DFT results

Q: What does r2SCAN with HSE06 band edges give for Cl on O's site in BaTi2O5 (Pnma) (site 4c at 0.1 0.25 0.92) (remark: further charges may be stable)?
A: The zero-phonon energy for hole capture at a centre of charge 0 is 3.94 eV, the Franck–Condon shift for hole capture at charge 0 is 0.77 eV, the mean phonon energy of the q → q + 1 hole-capture transition with q = 0 is 82 meV, the Huang–Rhys factor (lower bound) for hole capture in the 0 charge state is 9.5, the classical activation energy for non-radiative capture of a hole by the defect with charge 0 is 3.23 eV and the PL peak position for radiative hole capture by the 0 charge state is 3.16 eV.

Q: What does r2SCAN give for the (010) surface of OsSbS (P21/c) (ending in SbS over Os, from the bulk band edges)?
A: The E_vac − E_VBM is 5.21 eV.

Q: What does r2SCAN give for the point defect Va_Ge⁰ in hexagonal V₅Ge₃ (P6₃/mcm, hexagonal) (Ge-rich limit)?
A: The formation enthalpy is 3.27 eV.

Q: What does r2SCAN+rVV10 give for a self-trapped electron in BiIn3S4 (Cc) (remark: no self-trapped carrier was found)?
A: The energy gain upon self-trapping is 0.00 eV.

Q: What does r2SCAN with HSE06 band edges give for the point defect Al_Ca in monoclinic CaAlTaO₅ (C2/c, monoclinic)?
A: The full width at half maximum of the emission band at 300 K for hole capture at charge 0 is 0.75 eV.

Q: What does r2SCAN+rVV10 with HSE06 band edges give for the point defect Liᵢ in tetragonal LaPS₄ (I4₁/acd, tetragonal) (in the growth limit that most favours this defect) (remark: further charges may be stable)?
A: The defect formation energy of the +1 charge state for EF at the valence band edge is -1.51 eV.

Task: estimate the r2SCAN result for the (0001) surface of CaZn5 (P6/mmm) (ending in 3 Zn over CaZn2).
Answer: work function 4.68 eV

Q: What does r2SCAN+rVV10 with HSE06 band edges give for the point defect v_Zr in rhombohedral ZrNBr (R3̄m, rhombohedral) (in the growth limit that most favours this defect)?
A: The defect formation energy of the -4 charge state for EF at the valence band edge is 12.02 eV.